Computed values

With EV93, we obtain for a neutral Sb vacancy in Bi2Sb2SeTe5 in C2/m (40-atom cell) (remark: doubtful) a total magnetic moment per cell of 0.075 μ_B and a largest local spin magnetic moment μ_spin of 0.008 μ_B. With r2SCAN, we obtain for Bi substituting for S (next to 1 Sb) in a sheet of SbS2 (1 in 20) a total magnetic moment per cell of 1 μ_B and a largest local spin magnetic moment μ_spin of 0.233 μ_B. With HISS, we obtain for a cadmium substitutional on cobalt (14-fold site) in gamma′-Co₄N (x_Cd = 3.12%) a total magnetic moment per cell of 55.15 μ_B and a largest local spin magnetic moment μ_spin of 2.173 μ_B. Calculations on S substituting for Cl (2-fold site) in TaOCl2Br in C2/m (1 in 12) with optB88-vdW yield a total magnetic moment per cell of 1.002 μ_B and a largest local spin magnetic moment μ_spin of 0.513 μ_B. Calculations on a tin substitutional on antimony (site 1 of 4) in rhombohedral ordered AlP₀.₁₂₅As₀.₃₇₅Sb₀.₅ in R3m (x_Sn = 25%) with TASK (remark: doubtful) yield a total magnetic moment per cell of 0.356 μ_B and a largest local spin magnetic moment μ_spin of 0.142 μ_B. Calculations on a barium substitutional on potassium in monoclinic ordered Rb₁.₅K₀.₅CuP in Pm (1-in-6 replacement) with r²SCAN+D3(BJ)-ATM (remark: doubtful) yield a total magnetic moment per cell of 0.000 μ_B and a largest local spin magnetic moment μ_spin of 0.000 μ_B. Calculations on a neutral barium vacancy (next to 5 Br and 1 Ge) in monoclinic Ba₄GeBr₄ in C2/m (27-site supercell) with r²SCAN+rVV10 (remark: doubtful: the moment doesn't fit the electron count, so bands are partly filled on this k-mesh) yield a total magnetic moment per cell of 1 μ_B and a largest local spin magnetic moment μ_spin of 0.514 μ_B. With PBEsol, we obtain for a selenium substitutional on iodine in monoclinic CsH₂SI in P2₁/m (1-in-6 replacement) a total magnetic moment per cell of 1.002 μ_B and a largest local spin magnetic moment μ_spin of 0.472 μ_B.